Computed values

With RPBE//r2SCAN+rVV10, we obtain for the reaction O-SiH2I* + OH → O-SiHI* + H2O (hydrogen abstraction by a radical; following O-H* + SiH2I2 → O-SiH2I* + HI; the grafted Si is bonded to one O of the surface) on α-cristobalite SiO2(101) with 4.9 single silanols per nm² (1.63 nm² cell) (remark: not checked against measurements; a lower path may exist; depends by tenths of an eV on whether the radical is hydrogen-bonded; depends on whether the radical takes a hydrogen bond; the saddle may be that of another motion) an activation barrier (from the adsorbed state) of 0.12 eV, a transition-state energy (relative to the separated reactants) of -0.08 eV, a reverse barrier (from the adsorbed products) of 1.62 eV and an overall barrier (largest rise from any state to a later one, desorption included) of 0.22 eV.
Calculations on the etch step (*Si)2(*SiCl)SiCl + H2O(g) → (*Si)2SiCl(OH) + *SiHCl (H2O breaking the Si-Si dimer bond) on Si(100)-(2×1):Cl with one Cl per dimer atom (in-plane cell area of 1.18 nm²) with RPBE//r2SCAN+rVV10 (remark: r2SCAN+rVV10 missed its lab check on barriers) yield an activation barrier (from the adsorbed state) of 1.67 eV.